Calculations on KBF4 (R3m) with PBE yield a mass density of 2.25 g/cm3, a decomposition energy (negative if stable) of 26 meV/atom and an E$_{coh}$ per atom of 4.96 eV/atom. Measurements on KBF4 (Pnma) find a density of 2.5 g/cm³ (printed as relative density).

With r2SCAN+U, we obtain for NiNaCs$_2$F$_6$ (C2/m) a mass density of 4.58 g/cm3 and a decomposition energy (negative if stable) of -4 meV/atom.